Calculated properties

compound	case	theory	remark	H(298 K) − ΣH(free reactants, 298 K) [kJ mol⁻¹]
reactant complex of the gas-phase reaction Hf(CH3O)3Cp + cyclo[OSiH2OSiH2OSiH2] → Hf(OSiH2OSiH2OSiH2(cyclo[CHCHCHCHCH]))(CH3O)3	singlet; second reactant: a molecular model of a siloxane ring of three Si; surface modeled: silica	PBE0-D3(BJ)//ωB97X-D3(BJ)	not checked against measurements	-56.4
pre-reaction adduct for gas-phase formation of Si(CH3)3(OCH2) and Si(OH)(OSiH3)3 from Si(CH3)3(OCH3) and Si(O)(OSiH3)3	doublet; second reactant: a molecular model of a non-bridging oxygen, which is an Si-O radical; surface modeled: silica	ωB97M-V//ωB97X-D3(BJ)	not checked against measurements	-42.6
product adduct in the gas-phase ligand-exchange reaction of SnCl4 with Al(CH3)3 to give Sn(CH3)Cl3 and Al(CH3)2Cl	singlet	PBE0-D3(BJ)//ωB97X-D3(BJ)	not checked against measurements	-158.6
gas-phase reactant complex for Mo(CO)5 + Si(OH)2(OSiH3)2 → MoH(OSi(OH)(OSiH3)2)(CO)5	singlet; second reactant: a molecular model of a geminal silanol; surface modeled: silica	PW6B95-D3(BJ)//ωB97X-D3(BJ)	not checked against measurements	-96.4
product adduct in the gas-phase ligand-exchange reaction of AlH(CH3)2 with Si2H6 to give AlH2(CH3) and CH3SiH2SiH3	singlet	PBE0-D3(BJ)//ωB97X-D3(BJ)	not checked against measurements	-29.7
intermediate complex in the gas-phase conversion of Pt(CH3)2(CO)2 and SiH4 into Pt(SiH3)(CH3)(CO)2 and CH4	singlet, whose only reacting bonds are the old Pt-C and the new Pt-Si	ωB97M-V//ωB97X-D3(BJ)	not checked against measurements	32.6
the reactant complex of the gas-phase oxidative addition Ir(MeCp) + HCl → IrH(MeCp)Cl	triplet	PBE0-D3(BJ)//ωB97X-D3(BJ)	not checked against measurements; strong spin-orbit coupling is left out	-87.5
reactant complex of the gas-phase abstraction Ni(EtCp)2 + H → Ni(cyclo[C(CHCH3)CHCHCHCH])(EtCp) + H2	doublet	r2SCAN-D4//ωB97X-D3(BJ)	not checked against measurements	-120.4
entrance complex for the TaF4 + SiCl3F abstraction channel of the gas-phase TaF5 + SiCl3 reaction	doublet	PW6B95-D3(BJ)//ωB97X-D3(BJ)	not checked against measurements; strong spin-orbit coupling is left out	-24.4
reactant complex of the gas-phase oxygen transfer MoO3 + CO → MoO2 + CO2	singlet	PBE0-D3(BJ)//ωB97X-D3(BJ)	not checked against measurements	-128.2
the product complex of the gas-phase abstraction TiF4 + SiCl3 → TiF3 + SiCl3F	doublet	ωB97M-V//ωB97X-D3(BJ)	not checked against measurements	-133.3
an intermediate of the gas-phase oxidative addition Ru(Me-amd)2(CO) + H2 → RuH2(Me-amd)2(CO)	singlet, with both the old and the new bonds; Me-amd: N,N'-dimethylacetamidinate	r2SCAN-D4//ωB97X-D3(BJ)	not checked against measurements	-64.6